First-principles data

monoclinic Na₂YSbSe₄ (space group P2/m, No. 10) | r2SCAN + spin-orbit coupling | r2SCAN band gap with spin-orbit coupling 1.42 eV
triclinic C₁₂H₁₀CuN₄O₁₁ (space group P1̄, No. 2) | r2SCAN+rVV10 | number of electrons in occupied 3d states per Cu atom 9.2 | band center ε_3d − E_VBM of occupied Cu states -2.09 eV | number of electrons in occupied 2p states per C atom 2.4 | band center ε_2p − E_VBM of occupied C states -5.30 eV | number of electrons in occupied 2p states per O atom 4.6 | band center ε_2p − E_VBM of occupied O states -3.95 eV